Computed values

* bare C54-TiSi2(001), Sn atom (bonded to 2 N, and to 2 Si of the surface) of intact adsorbed Sn(NMe2)4, coverage 0.64 per nm²: PBEsol ΔSCF on r2SCAN+rVV10 geometries (remark: not checked against measurements; the thin slab distorts; the surface is metastable, as it has a lower form; partly dissociated, with a bond stretched by over 18%; at best metastable, as a reacted form is lower) core-level Sn 3d5/2 binding-energy shift (relative to Sn bonded to 4 N in gaseous Sn(NMe2)4, after adding the adsorbate-free surface's work function) -1.84 eV
* uncovered (0001) face of cobalt, Sn atom (bonded to 3 Co of the surface) of reacted SnCl4 (split into Sn (on Co) and 4 × Cl (on Co)), adsorbed at an areal density of 1.19/nm²: r2SCAN ΔSCF on r2SCAN+rVV10 geometries (remark: not checked against measurements; other products may be lower) shift in Sn 3d5/2 core ionisation energy (binding energy plus adsorbate-free surface work function) relative to tin attached to 4 Cl in SnCl4 gas -5.28 eV, Sn 3d5/2 binding-energy shift excluding final-state relaxation, with the pre-adsorption surface work function added (reference: Sn bonded to 4 Cl in gas-phase SnCl4) -1.84 eV, final-state (FS) term of the Sn 3d5/2 CLS (ref. Sn bound to 4 Cl in SnCl4 gas, adsorbate-free surface WF added) -3.44 eV
* uncovered (111) face of aluminum, Sn atom (bonded to 2 N, and to Al of the surface) of intact adsorbed Sn(NMe2)4, adsorbed at an areal density of 0.91/nm²: r2SCAN ΔSCF on r2SCAN+rVV10 geometries (remark: not checked against measurements; partly dissociated, with a bond stretched by over 18%; at best metastable, as a reacted form is lower) core-level Sn 3d5/2 binding-energy shift (relative to Sn bonded to 4 N in gaseous Sn(NMe2)4, after adding the adsorbate-free surface's work function) -2.06 eV, initial-state part of the Sn 3d5/2 shift (relative to Sn bonded to 4 N in gaseous Sn(NMe2)4, after adding the adsorbate-free surface's work function) 0.42 eV, final-state (screening) part of the Sn 3d5/2 shift (relative to Sn bonded to 4 N in gaseous Sn(NMe2)4, after adding the adsorbate-free surface's work function) -2.48 eV